Computed values

Nb6Ir7Al16 (Fm-3m) by r²SCAN → absorption cross section per unit volume of a small sphere in water from 400 to 700 nm 13 μm²/μm³, absorption cross section per unit volume of a small sphere in water from 700 to 1350 nm 4.6 μm²/μm³
As4Ni4Sc3 (Immm) by r²SCAN → absorption cross section per unit volume of a small sphere in water from 400 to 700 nm 14 μm²/μm³, absorption cross section per unit volume of a small sphere in water from 700 to 1350 nm 4.9 μm²/μm³